crystal & theory & remark & result \\
\hline
melt-quenched amorphous AsSbTeSe (atomic ratio As:Sb:Te:Se = 10:24:58:8) & r2SCAN+rVV10 & a learned potential made the glass & harmonic heat capacity (100 K) 0.176 J/(g K); harmonic heat capacity (150 K) 0.194 J/(g K); harmonic heat capacity (200 K) 0.202 J/(g K); harmonic heat capacity (250 K) 0.206 J/(g K); harmonic heat capacity (300 K) 0.208 J/(g K); harmonic heat capacity (400 K) 0.210 J/(g K) \\
amorphous Fe68Si18B14 & r2SCAN meta-GGA & a learned potential made the glass & harmonic heat capacity (500 K) 0.528 J/(g K); harmonic heat capacity (600 K) 0.537 J/(g K) \\
melt-quenched amorphous Ta23.7Al3.6Nb2.4O70.4 & r2SCAN+rVV10 & a learned potential made the glass & harmonic heat capacity (100 K) 0.134 J/(g K); harmonic heat capacity (150 K) 0.198 J/(g K); harmonic heat capacity (200 K) 0.249 J/(g K); harmonic heat capacity (250 K) 0.287 J/(g K); harmonic heat capacity (300 K) 0.317 J/(g K); harmonic heat capacity (400 K) 0.356 J/(g K) \\
melt-quenched amorphous Hf20.9La9.4Si4.5O65.1 & r2SCAN+rVV10 & a learned potential made the glass & harmonic heat capacity (100 K) 0.136 J/(g K); harmonic heat capacity (150 K) 0.197 J/(g K); harmonic heat capacity (200 K) 0.243 J/(g K); harmonic heat capacity (250 K) 0.278 J/(g K); harmonic heat capacity (300 K) 0.304 J/(g K); harmonic heat capacity (400 K) 0.337 J/(g K) \\
melt-quenched amorphous BCN (atomic ratio B:C:N = 48:13:39, 3.109 g/cm3) & r2SCAN+rVV10 & a learned potential made the glass; the glass is under strong stress & harmonic heat capacity (500 K) 1.32 J/(g K); harmonic heat capacity (600 K) 1.49 J/(g K) \\
amorphous Ge18In16Se37S29 & r2SCAN+rVV10 & a learned potential made the glass & harmonic heat capacity (500 K) 0.346 J/(g K); harmonic heat capacity (600 K) 0.349 J/(g K) \\
melt-quenched amorphous Bi5.3Nb5Te23O66.6 & r2SCAN+rVV10 & a learned potential made the glass & harmonic heat capacity (100 K) 0.177 J/(g K); harmonic heat capacity (150 K) 0.242 J/(g K); harmonic heat capacity (200 K) 0.290 J/(g K); harmonic heat capacity (250 K) 0.325 J/(g K); harmonic heat capacity (300 K) 0.351 J/(g K); harmonic heat capacity (400 K) 0.385 J/(g K) \\
melt-quenched amorphous Si–B–O–N (26.9 at.% Si, 11.5 at.% B, 42.5 at.% O and 19.1 at.% N) & r2SCAN+rVV10 & a learned potential made the glass & harmonic heat capacity (500 K) 1.03 J/(g K); harmonic heat capacity (600 K) 1.11 J/(g K) \\
melt-quenched amorphous GeTeSe (atomic ratio Ge:Te:Se = 33:35:32) & r2SCAN+rVV10 & a learned potential made the glass & harmonic heat capacity (100 K) 0.195 J/(g K); harmonic heat capacity (150 K) 0.227 J/(g K); harmonic heat capacity (200 K) 0.242 J/(g K); harmonic heat capacity (250 K) 0.250 J/(g K); harmonic heat capacity (300 K) 0.254 J/(g K); harmonic heat capacity (400 K) 0.259 J/(g K) \\
melt-quenched amorphous AsTeSe (atomic ratio As:Te:Se = 26:50:24) & r2SCAN+rVV10 & a learned potential made the glass & harmonic heat capacity (500 K) 0.241 J/(g K); harmonic heat capacity (600 K) 0.242 J/(g K) \\
amorphous Hf40Si34Al26 oxynitride with 50% N & r2SCAN+rVV10 & a learned potential made the glass & harmonic heat capacity (100 K) 0.132 J/(g K); harmonic heat capacity (150 K) 0.208 J/(g K); harmonic heat capacity (200 K) 0.274 J/(g K); harmonic heat capacity (250 K) 0.328 J/(g K); harmonic heat capacity (300 K) 0.371 J/(g K); harmonic heat capacity (400 K) 0.432 J/(g K) \\
melt-quenched amorphous AsSbSe3 & r2SCAN+rVV10 & a learned potential made the glass & harmonic heat capacity (100 K) 0.212 J/(g K); harmonic heat capacity (150 K) 0.247 J/(g K); harmonic heat capacity (200 K) 0.263 J/(g K); harmonic heat capacity (250 K) 0.271 J/(g K); harmonic heat capacity (300 K) 0.276 J/(g K); harmonic heat capacity (400 K) 0.281 J/(g K) \\
melt-quenched amorphous AgAsSeS (atomic ratio Ag:As:Se:S = 21:34:23:22) & r2SCAN+rVV10 & a learned potential made the glass & harmonic heat capacity (500 K) 0.333 J/(g K); harmonic heat capacity (600 K) 0.335 J/(g K) \\
melt-quenched amorphous Hf17.5La10.6Al8.4O63.5 & r2SCAN+rVV10 & a learned potential made the glass & harmonic heat capacity (500 K) 0.381 J/(g K); harmonic heat capacity (600 K) 0.394 J/(g K) \\
melt-quenched amorphous GeAsTe (atomic ratio Ge:As:Te = 11:40:49) & r2SCAN+rVV10 & a learned potential made the glass & harmonic heat capacity (500 K) 0.245 J/(g K); harmonic heat capacity (600 K) 0.246 J/(g K) \\
melt-quenched amorphous Zr–Hf–La–O–N (21.6 at.% Zr, 10 at.% Hf, 5.6 at.% La, 45.2 at.% O and 17.6 at.% N) & r2SCAN+rVV10 & a learned potential made the glass & harmonic heat capacity (500 K) 0.408 J/(g K); harmonic heat capacity (600 K) 0.421 J/(g K) \\
amorphous Co68Si20B12 & r2SCAN meta-GGA & a learned potential made the glass; some cells are partly ordered & harmonic heat capacity (100 K) 0.226 J/(g K); harmonic heat capacity (150 K) 0.329 J/(g K); harmonic heat capacity (200 K) 0.392 J/(g K); harmonic heat capacity (250 K) 0.431 J/(g K); harmonic heat capacity (300 K) 0.456 J/(g K); harmonic heat capacity (400 K) 0.486 J/(g K) \\
melt-quenched amorphous GeSbTeSe (atomic ratio Ge:Sb:Te:Se = 20:15:37:28) & r2SCAN+rVV10 & a learned potential made the glass & harmonic heat capacity (100 K) 0.187 J/(g K); harmonic heat capacity (150 K) 0.214 J/(g K); harmonic heat capacity (200 K) 0.226 J/(g K); harmonic heat capacity (250 K) 0.232 J/(g K); harmonic heat capacity (300 K) 0.235 J/(g K); harmonic heat capacity (400 K) 0.239 J/(g K) \\
melt-quenched amorphous GeSbTeSe (atomic ratio Ge:Sb:Te:Se = 28:14:34:24) & r2SCAN+rVV10 & a learned potential made the glass & harmonic heat capacity (500 K) 0.247 J/(g K); harmonic heat capacity (600 K) 0.248 J/(g K) \\
amorphous Si42Al23Zr23Sr12 oxynitride with 44% N & r2SCAN+rVV10 & a learned potential made the glass & harmonic heat capacity (100 K) 0.197 J/(g K); harmonic heat capacity (150 K) 0.313 J/(g K); harmonic heat capacity (200 K) 0.412 J/(g K); harmonic heat capacity (250 K) 0.493 J/(g K); harmonic heat capacity (300 K) 0.558 J/(g K); harmonic heat capacity (400 K) 0.651 J/(g K) \\
melt-quenched amorphous SiC:H (13 at.% Si, 65 at.% C and 22 at.% H, 2.106 g/cm3) & r2SCAN+rVV10 & a learned potential made the glass & harmonic heat capacity (500 K) 1.30 J/(g K); harmonic heat capacity (600 K) 1.45 J/(g K) \\
melt-quenched amorphous GeSbSeS (atomic ratio Ge:Sb:Se:S = 11:31:25:33) & r2SCAN+rVV10 & a learned potential made the glass & harmonic heat capacity (500 K) 0.320 J/(g K); harmonic heat capacity (600 K) 0.322 J/(g K) \\
melt-quenched amorphous Hf20Ba13.2Zr4.5O62.3 & r2SCAN+rVV10 & a learned potential made the glass & harmonic heat capacity (500 K) 0.335 J/(g K); harmonic heat capacity (600 K) 0.344 J/(g K) \\
amorphous Ta51Si26Ti23 oxide & r2SCAN+rVV10 & a learned potential made the glass & harmonic heat capacity (100 K) 0.156 J/(g K); harmonic heat capacity (150 K) 0.235 J/(g K); harmonic heat capacity (200 K) 0.298 J/(g K); harmonic heat capacity (250 K) 0.347 J/(g K); harmonic heat capacity (300 K) 0.385 J/(g K); harmonic heat capacity (400 K) 0.438 J/(g K) \\
melt-quenched amorphous Al–Si–O–N (21.9 at.% Al, 18 at.% Si, 42.7 at.% O and 17.4 at.% N) & r2SCAN+rVV10 & a learned potential made the glass & harmonic heat capacity (500 K) 0.988 J/(g K); harmonic heat capacity (600 K) 1.05 J/(g K) \\
melt-quenched amorphous Si–Y–B–O–N (21.5 at.% Si, 11.6 at.% Y, 8.3 at.% B, 30.5 at.% O and 28.2 at.% N) & r2SCAN+rVV10 & a learned potential made the glass & harmonic heat capacity (500 K) 0.759 J/(g K); harmonic heat capacity (600 K) 0.807 J/(g K) \\
melt-quenched amorphous Hf22.6Zr8.4Al2.7O66.2 & r2SCAN+rVV10 & a learned potential made the glass & harmonic heat capacity (500 K) 0.373 J/(g K); harmonic heat capacity (600 K) 0.386 J/(g K) \\
amorphous Ge17Sb11Te72 & r2SCAN+rVV10 & a learned potential made the glass & harmonic heat capacity (500 K) 0.210 J/(g K); harmonic heat capacity (600 K) 0.211 J/(g K) \\
melt-quenched amorphous Y2O3 & r2SCAN+rVV10 & a learned potential made the glass & harmonic heat capacity (500 K) 0.509 J/(g K); harmonic heat capacity (600 K) 0.522 J/(g K) \\
a-NiPtAl (atomic ratio Ni:Pt:Al = 54:28:18) & r2SCAN meta-GGA & a learned potential made the glass; some cells are partly ordered & harmonic heat capacity (500 K) 0.266 J/(g K); harmonic heat capacity (600 K) 0.268 J/(g K) \\
melt-quenched amorphous SiB0.065N0.234 (2.387 g/cm3) & r2SCAN+rVV10 & a learned potential made the glass & harmonic heat capacity (500 K) 0.883 J/(g K); harmonic heat capacity (600 K) 0.917 J/(g K) \\
amorphous Hf87Lu13 oxynitride with 31% N & r2SCAN+rVV10 & a learned potential made the glass & harmonic heat capacity (500 K) 0.293 J/(g K); harmonic heat capacity (600 K) 0.303 J/(g K) \\